formula, space group, case, method, remark, result
titanium substituted for silicon at the coincidence interface between silicon-terminated CoSi2(111) and nitrogen-terminated WC-structured TaN(0001), -, "one solute atom per 0.86 nm², matched at 7:12 surface cells, rotated by 10.9°, TaN strained by -2.2% and -2.2%", DFT-PBEsol, "the same calculation in r2SCAN missed its lab check; an idealized interface, with no sites tried inside the TaN; a lower structure may exist; the clean interface may be only metastable; the conductor would break within itself first; the fracture surfaces are metastable", "change in Griffith work of interfacial separation per solute atom (Rice-Wang, negative if embrittling), solute on the CoSi2 fracture surface 1.84 eV"
amorphous In-Ga-Zn oxide (In:Ga:Zn = 2:1:3), -, "O atom (bonded to 4 Zn; 3.04 Å from the defect) at an O vacancy holding one H (charge +1; as H on metal; the missing O was bonded to 2 In and 2 Zn; nearest metals Zn at 2.0 Å, In at 2.3 Å, In at 2.3 Å, Zn at 3.0 Å and Zn at 3.1 Å)", DFT-r2SCAN, such values missed their lab check; a learned potential made the glass, oxygen-17 quadrupolar coupling C_Q -2.88 MHz; quadrupolar asymmetry parameter ηQ 0.38
cobalt interstitial in amorphous La2Hf2O7, -, "charge +2, Fermi level at mid-gap, mean over cells' lowest sites", DFT-r2SCAN, not checked against measurements; a learned potential made the glass; the glass settled further in some cells, incorporation energy with respect to bulk Co 0.74 eV; solution energy with a gas-phase Co atom as reference -3.89 eV
gaseous CF3C≡CF, -, name: tetrafluoropropyne, G0W0@ωB97X-D3(BJ)//ωB97X-D3(BJ), not checked against measurements, "ionisation energy of occupied level 7, counted from the highest, degenerate levels grouped 20.7 eV; ionisation energy of occupied level 8, counted from the highest, degenerate levels grouped 21.1 eV; ionisation energy of occupied level 9, counted from the highest, degenerate levels grouped 22.2 eV; ionisation energy of occupied level 10, counted from the highest, degenerate levels grouped 24.4 eV; ionisation energy of occupied level 11, counted from the highest, degenerate levels grouped 26.5 eV; ionisation energy of occupied level 12, counted from the highest, degenerate levels grouped 38.6 eV"
inward hopping of F at the Si termination of TaSi2(10-12), -, "the most weakly bound atom of an adsorbed layer of 9.8 F atoms/nm² (10 per cell), with the others left on the surface, from its most stable site up to 2.15 Å deep to that 2.15 to 4.3 Å deep", r²SCAN+rVV10 on rescaled rev-vdW-DF2 geometries, "not checked against measurements; the layer reconstructs the surface, and other reconstructions may be lower; metastable, as a structure with a displaced host atom lies over 1 eV lower; the saddle leads to a state with a displaced host atom; not the effective barrier, as the route passes a lower minimum that would trap the atom", "saddle-point energy relative to the initial site, ZPE not included 1.08 eV"
"Mg-doped SiGe (F-43m, 6.25% of Si sites substituted, 1.5×10²¹ cm⁻³)", -, "ordered alloy, periodic array of neutral dopants, at the undoped r2SCAN lattice, no spin-orbit coupling", TASK on r²SCAN geometries, the same calculation in HSE06 missed its lab check, theoretical doping-induced band gap change between the host-like band edges -0.270 eV
3C-SiC, "F-43m, No. 216", "Se at the C position, charge +2", HSE06 (partly with r²SCAN force constants) + T-matrix, not checked against measurements; the defect's scattering is probably a little low; a charged defect's resonance can depend on the cell's size, "lowest resonant phonon-scattering frequency, sharp or broad, from the scattering phase shifts 5.4 THz"
cubic Y2O3, "Ia-3, No. 206", "Si at the Y position next to N at the O position, charge -1, spin 1/2, on the Y site with 6 O at a mean 2.28 Å, about C1 symmetry, nucleus: N with 1 Si at 1.74 Å and 3 Y at 2.41 to 2.47 Å, part of the defect, 4.38 Å from the atom with the most spin", DFT-HSE06, this charge is never the stable one, ¹⁴N isotropic hyperfine coupling constant 0.97 MHz; nitrogen-14 anisotropic hyperfine parameter (A∥ − a)/2 0.09 MHz; ¹⁴N quadrupole coupling constant e²qQ/h 1.33 MHz; electric field gradient asymmetry parameter 0.27; Voronoi atomic spin population ρ 0.001 electrons; PAW-sphere p spin population of the atom 0.001 electrons
intermediate of water-driven cleavage of the In-As linkage of the InAs cluster model In(OH)2(H2O)-AsH2 in the aqueous phase, -, "no further explicit waters, etchant at 1 mol/L, hydrolysis; at this point: with the bond whole and no new group other than water on the metal", ωB97M-V/SMD//B3LYP-D4, -, Wiberg bond index of the In–As bond to the leaving group 0.47; net atomic charge of the indium centre from intrinsic atomic orbitals 1.47 e; IAO-derived partial atomic charge on the As being displaced 0.28 e
K substituted at the Ni position in non-crystalline Ni60Nb40, -, mean over sites, RPBE on r²SCAN geometries, not checked against measurements; a learned potential made the glass; only 2 sites gave a value, "ΔE_sub, reference: bulk K, bulk Ni 5.72 eV"
Ru(dmpd)2 adsorbed on Ru(0001) precovered with 7.5 CO per nm², -, "1.59 nm² cell, dmpd: 2,4-dimethylpentadienyl", optB88-vdW//rev-vdW-DF2, the same calculation in rev-vdW-DF2 missed its lab check on clean surfaces, ΔE_ads (negative for stable adsorption) -1.41 eV; adsorption energy difference from the bare surface (positive if weaker) 0.01 eV
Si(110) with adsorbed H covering the rest of the surface, -, "band of the Si-H stretch of SiH bonded to three Si (the higher in wavenumber of 2 such; 3 modes per cell) at the reacting site after the step GaCl3(g) → GaCl2* + Cl* (at two bonded surface atoms (bare Si and bare Si)), 1.3 nm² cell", DFT-PBEsol, the product may have lower forms, intensity-weighted band centre (harmonic) 2107 1/cm
wurtzite GaN, P63mc, "Li on Ga's site next to S on N's site, net spin 2 μB at charge +1 and 1 μB at charge 0", HSE06 + one-dimensional multiphonon theory, "from an extrapolated curve; such values missed their lab check badly, and real capture can be far faster", "hole trapping cross-section at 300 K, direct multiphonon mechanism, trap charge 0 before capture 1e-14 cm²; hole trapping cross-section at 150 K, direct multiphonon mechanism, trap charge 0 before capture 1.5e-14 cm²; hole trapping cross-section at 450 K, direct multiphonon mechanism, trap charge 0 before capture 8.2e-15 cm²; hole trapping coefficient at 300 K via direct multiphonon emission, trap charge state 0 prior to capture 1e-07 cm³/s; thermal activation energy of σp near 300 K, hole capture by the defect in charge state 0 -0.01 eV"
bare anatase TiO2(101), -, "C atom (bonded to O and 2 C, and to O of the surface) of intact adsorbed hexafluoroacetylacetone (enol), coverage 0.86 per nm²", HSE06 ΔSCF on r²SCAN+rVV10 geometries, "its lab check passed, but had no case like this; at best metastable, as a reacted form is lower", binding energy Eb of the carbon 1s level with respect to the vacuum level of the surface without adsorbates (calibrated to one measured line) 294.19 eV
"Ba-Nb co-doped m-Hf0.5Zr0.5O2 (P21/c), 6.25 cat% Ba and 12.5 cat% Nb", -, "stress-free, one quasi-random Hf13Zr13Nb4Ba2O64 cell", r²SCAN+rVV10, the monoclinic phase is strongly distorted, mean Born charge of niobium 6.22 e; mean Born charge of hafnium 5.25 e; mean Born charge of zirconium 5.34 e; mean Born charge of barium 2.88 e; mean Born charge of oxygen -2.63 e
gas-phase conversion of Hf(CH3O)3(NH2) to Hf(CH3O)2(NH2)2 via protonolysis by NH3 with release of CH3OH, -, -, PW6B95-D3(BJ)//ωB97X-D3(BJ), the same calculation in ωB97M-V missed its lab check on transition metals' reaction enthalpies, H(products) − H(reactants) at 298 K 74.9 kJ mol⁻¹
Al3Pd2, "P-3m1, No. 164", "isolated [10-10] nanowire with a diameter of 0.44 nm, made, 7 atoms per repeat, as Al4Pd3, 300 K, current along the wire", PBEsol + non-self-consistent spin-orbit coupling on rescaled r²SCAN geometries, "not checked against measurements; partly reconstructed from the ideal cut; very sensitive to the Fermi level; run without spin, though it may be magnetic", ballistic conductance at E − EF = -0.2 eV 0.999 G₀; ballistic conductance at E − EF = -0.1 eV 0.987 G₀; ballistic conductance at E − EF = +0.1 eV 1.91 G₀; ballistic conductance at E − EF = +0.2 eV 1.45 G₀
Ta4N5, I4/m, interstitial Nb, DFT-r2SCAN, not checked against measurements, heat of solution of Nb from bulk niobium 0.57 eV
N2H4* → 2 NH2* on I-precovered Mo(110) (6.2 I/nm²), -, 1.12 nm² cell, rev-vdW-DF2, "this method missed its lab check on clean surfaces' barriers; any barrier to entering the layer is left out; only an estimate, as no saddle converged", ETS relative to the gas-phase reactant -0.44 eV
diamond-cubic Ge, -, "substitutional Sn atom next to a substitutional N atom, at the measured lattice, charge -1, Cs symmetry, atom: the defect's N, with 2 Ge and 1 Sn as neighbours", DFT-r2SCAN, the structure may be metastable in r2SCAN, "highest local vibrational mode (LVM) frequency with only this atom allowed to move 601 1/cm; ν̃_E (intermediate-stiffness axis, all other atoms fixed) 523 1/cm; Einstein wavenumber along the softest principal axis (all other atoms fixed) 176 1/cm"
amorphous In-Ga mixed oxide with a molar In-to-Ga ratio of 1:5, -, "O atom (neighbours Ga at 1.86 Å (which has 5 O), Ga at 1.89 Å (3 O), In at 2.11 Å (5 O); 2.44 Å from the defect) at an O vacancy (charge 0; the missing O was bonded to 3 Ga; nearest metals Ga at 1.4 Å, Ga at 1.6 Å, Ga at 2.8 Å, Ga at 3.2 Å and Ga at 3.4 Å)", HSE06 ΔSCF on r²SCAN geometries, not checked against measurements; a learned potential made the glass, O 1s XPS binding energy shift vs. the mean over O atoms in the defect-free film -0.15 eV
m-HfO2, -, "Zr at the Hf position next to Ta at the Hf position, charge -1, spin 1, about C1 symmetry, nucleus: Hf with 7 O at 2.04 to 2.26 Å, 3.4 Å from the atom with the most spin", DFT-HSE06, hardly checked against measurements for such a metal; the isotropic part lacks core polarization, ¹⁷⁷Hf principal hyperfine coupling constant (smallest in magnitude) 6.17 MHz; intermediate-magnitude principal value of the ¹⁷⁷Hf hyperfine tensor 6.50 MHz; largest-magnitude principal value of the ¹⁷⁷Hf hyperfine tensor 6.63 MHz
alpha-cristobalite SiO2 (101) surface carrying 4.9 × 10¹⁴ single silanols/cm², -, "band of the torsion of OH bonded to Si (one mode per cell) at the reacting site after the step O-HfCl3* + glycol → O-HfCl2(OCH2CH2OH)* + HCl (earlier: HfCl4 binds at O-H and loses Cl as HCl), 1.6 nm² cell", r²SCAN+rVV10, such values missed their lab check in r2SCAN+rVV10; the product may have lower forms, harmonic vibrational wavenumber ν̃ 848 1/cm; harmonic frequency ω of the deuterated analog (D for H) 617 1/cm
periclase (MgO), -, "Mg-site vacancy next to Na at the Mg position, charge +1, spin 2, about C2v symmetry, nucleus: O with 6 Mg at 2.07 to 2.14 Å, 5.01 Å from the atom with the most spin, mean of 4 alike", r²SCAN on HSE06 geometries, -, ¹⁷O quadrupolar coupling constant CQ -0.72 MHz; Voronoi atomic spin population ρ 0.039 electrons